## oxygen interstitial close to the amorphous Al<sub>2</sub>O<sub>3</sub>/amorphous SiO<sub>2</sub> interface, 5.6 Å into the amorphous SiO2 from interface 1, bonded to 1 O + 1 Si at charge +1, bonded to 2 Si at charge -2, Fermi level at the VBM of amorphous Al2O3, against O2 molecules
HSE results
remark: one site in one model; not converged with the cell's size; not checked against measurements
formation energy of the defect with charge q = +1: 0.26 eV
formation energy of the defect with charge q = 0: 0.44 eV
formation energy of the defect with charge q = -1: 4.23 eV

## beta-N<sub>4</sub>Si<sub>3</sub>, H<sub>i</sub>-Ti<sub>Si</sub> complex, net spin moment: 0 μB for charge +1, 1 μB for charge 0, metastable defect configuration for charge 0
HSE results
remark: such values missed their lab check
relaxation energy in charge state +1, from the equilibrium geometry of charge state 0: 0.80 eV
HR factor, q = +1, starting at the q = 0 geometry: 11
effective vibrational energy ħΩ of the charge +1 state along the +1/0 configuration coordinate: 66 meV
relaxation energy in charge state 0, from the equilibrium geometry of charge state +1: 0.80 eV
HR factor, q = 0, starting at the q = +1 geometry: 11
effective vibrational energy ħΩ of the charge 0 state along the +1/0 configuration coordinate: 63 meV

## Mo3Al (Pm-3n), Cr3Si-type structure, in shear on (001) along [010], other stresses relaxed
r²SCAN results
stiffness of the softest long-wavelength acoustic mode at a shear strain of 28%: 26.0 GPa

## non-crystalline Ga-Zn oxide of metal composition Ga:Zn = 5:1, Ga atom (bonded to 4 O at 1.83 to 1.91 Å), quenched, defect-free, sample ID 6
r²SCAN results
remark: such values missed their lab check; a learned potential made the glass
quadrupole interaction constant C_Q of the ⁷¹Ga nucleus: -18.7 MHz
EFG asymmetry parameter η: 0.58

## subsurface interstitial C under the Al-terminated Al3Ta(110) surface, 1.4 C atoms/nm², most stable site up to 2.15 Å deep
r²SCAN+rVV10 on rescaled rev-vdW-DF2 geometries results
remark: the same calculation in rev-vdW-DF2 missed its lab check on pure metals
absorption energy E<sub>abs</sub> (C from gaseous CH<sub>4</sub> minus 2 H<sub>2</sub>, negative values exothermic): 2.23 eV
energy referenced to carbon adsorbed on the surface: -0.71 eV

## the reaction Ir(C2H4)2Cp(g) + 9/16 N2H4(g) → Ir(s) + 7/8 CpH(g) + 7/4 C2H4(g) + 9/8 HCN(g) + 15/16 H2(g)
r²SCAN+rVV10//rev-vdW-DF2 results
remark: this method missed its lab check, putting depositions too far uphill
ΔE<sub>el</sub> for the reaction: 1.44 eV
reaction free energy ΔG(T = 200 °C, p<sub>i</sub> = 1 bar for each gas): -1.23 eV
reaction free energy ΔG(T = 300 °C, p<sub>i</sub> = 1 bar for each gas): -1.70 eV
reaction free energy ΔG(T = 400 °C, p<sub>i</sub> = 1 bar for each gas): -2.17 eV

## NH2 adsorbed on GaAs(100)-(2×2), ending in As dimers with one H each, coverage 0.78 per nm², reacted: NH3 (with H from the surface, unbound)
RPBE-D3//r²SCAN+rVV10 results
remark: not checked against measurements; other products may be lower
reactive adsorption energy from the gas (negative if exothermic): -2.08 eV

## the gas-phase abstraction Rh(EtCp)(chd) + F → Rh(cyclo[C(CHCH3)CHCHCHCH])(chd) + HF, chd: 1,3-cyclohexadiene
PBE0-D3(BJ)//ωB97X-D3(BJ) results
remark: the same calculation in ωB97M-V missed its lab check on activation energies
ΔH‡(298 K) relative to separated reactants on the doublet surface: -157.8 kJ mol⁻¹

## (110)Si/SiO<sub>2</sub> structure, added Cl atom (bonded to 1 Si at 2.01 Å; 4.9 Å into the amorphous SiO2 from the interface) at a Si dangling bond (backed by three O) with added Cl (charge 0; 4.6 Å into the amorphous SiO2 from the interface) in a stack
r²SCAN ΔSCF on HSE06 geometries results
remark: atoms' shifts narrowly missed their lab check; one small model of the interface
Cl 2p3/2 BE (vs. Si VBM, calibrated to one measured peak): 199.45 eV

## indium phosphide (InP), H<sub>i</sub>-O<sub>P</sub> complex, charge +1, spin 1/2, about C3v symmetry, nucleus: P with 4 In at 2.55 to 2.59 Å, 4.11 Å from the atom with the most spin, mean of 6 alike
r²SCAN on HSE06 geometries results
remark: this charge is never the stable one
local spin population from Voronoi analysis: 0.009 electrons

## HCHO* dissociation to CH<sub>2</sub>* + O* on CH<sub>3</sub>/Ru(0001) with 5.9 CH<sub>3</sub> species/nm², A = 1.02 nm²
r²SCAN+rVV10//rev-vdW-DF2 results
remark: the same calculation in rev-vdW-DF2 missed its lab check on clean surfaces' barriers
transition-state energy relative to the adsorbed reactant: 0.99 eV
reverse activation energy relative to the separately adsorbed products: 2.01 eV
difference in gas-referenced transition-state energy between the covered and clean surfaces (covered − clean): 0.42 eV

## V_As–2F complex near the Al<sub>2</sub>O<sub>3</sub>/cation-terminated In<sub>0.5</sub>Ga<sub>0.5</sub>As(001) interface, 2.0 Å below interface 1 on the In<sub>0.5</sub>Ga<sub>0.5</sub>As side, top Al<sub>2</sub>O<sub>3</sub>/cation-terminated In<sub>0.5</sub>Ga<sub>0.5</sub>As(001) interface
r²SCAN results
remark: one site in one model; includes a wider rearrangement of the stack; not checked against measurements
energy released on binding 2 free F atoms at constant charge +1: 9.63 eV
energy released on binding 2 free F atoms at constant charge 0: 9.17 eV
energy released on binding 2 free F atoms at constant charge -1: 9.36 eV
energy released on binding 2 free F atoms, E<sub>F</sub> = E<sub>VBM</sub> of In<sub>0.5</sub>Ga<sub>0.5</sub>As: 9.63 eV
energy released on binding 2 free F atoms, E<sub>F</sub> at mid-gap of In<sub>0.5</sub>Ga<sub>0.5</sub>As: 9.63 eV
binding energy of 2 F atoms with respect to free atoms, positive for bound, Fermi level at the In<sub>0.5</sub>Ga<sub>0.5</sub>As conduction-band edge: 9.63 eV

## non-crystalline In-Zn oxide of metal composition In:Zn = 1:5, Zn atom (neighbours O at 1.91, 1.94 and 1.96 Å; H at 1.67 Å; nearest metal Zn at 2.76 Å; 1.67 Å from the defect) at interstitial H (charge -1; as H on metal; nearest metals Zn at 1.7 Å, Zn at 1.7 Å, Zn at 1.9 Å, Zn at 3.1 Å and Zn at 3.2 Å)
LAK on r²SCAN geometries results
remark: such values missed their lab check; a learned potential made the glass; usually not the lowest form at this charge; the sign means little, as η is near 1
⁶⁷Zn quadrupole coupling constant (C_Q): 12.5 MHz
EFG asymmetry parameter η: 0.95

## C doping on the O site in an amorphous HfO<sub>2</sub> capacitor stack with Ru(0001) electrodes on both sides, 3-fold Hf-coordinated site in a-HfO<sub>2</sub>, 9.2 Å from the electrode's outermost plane at interface 1, 10.5×10¹³ cm⁻²
LAK results
remark: one site in one model; another charge is nearly as low
equilibrium defect charge state at the electrode's Fermi level: 3 e
electrons donated by the defect to the electrode (Bader): 1.20
Bader charge of the C atom: 0.56 e

## gas-phase abstraction SiH(N(CH3)2)3 + O → Si(N(CH3)2)3 + OH
ωB97X-D3(BJ) results
bond length r(Si–H) (reactant 1, reacting bond): 1.49 Å
first-reactant Mayer bond order for the Si–H bond that undergoes reaction: 0.97
Hirshfeld charge of Si in the first reactant: 0.41 e

## InAlP2 (P-4m2) with Te on 6.25% of the P sites (1.4×10²¹ cm⁻³), ordered alloy, periodic array of neutral dopants, at the undoped r2SCAN lattice, no spin-orbit coupling
r²SCAN results
remark: not checked against measurements
Fermi velocity relative to that of the undoped band, corrected for supercell zone folding: 1.02
spectral weight of the band crossing E<sub>F</sub> after unfolding: 93 %
relative Te weight in the band's Fermi-surface states: 3.3 %
projected weight of the undoped band on the atom to be replaced, at the Fermi surface: 2.1 %